First-principles data

According to r2SCAN meta-GGA, a Ga atom (bonded to 5 O at 1.86 to 2.07 Å) in amorphous In-Ga oxide (In:Ga = 1:2) (defect-free, quenched sample 4) (remark: such values missed their lab check; a learned potential made the glass; the sign means little, as η is near 1) has a ⁷¹Ga NMR quadrupolar coupling parameter C_Q of -26.5 MHz and an asymmetry parameter of the nuclear quadrupole interaction of 0.90.